Simulation summary

| crystal | case | method | remark | typical C–C nearest-neighbor distance [Å] | typical C-to-nearest-Si distance [Å] | typical C-to-nearest-W distance [Å] | typical Si–Si nearest-neighbor distance [Å] | typical Si-to-nearest-W distance [Å] | typical W–W nearest-neighbor distance [Å] |
|---|---|---|---|---|---|---|---|---|---|
| W72Si18C10 with an amorphous structure | melt-quenched | DFT-PBEsol | a learned potential made the glass | 3.36 | 3.18 | 2.07 | 2.81 | 2.49 | 2.63 |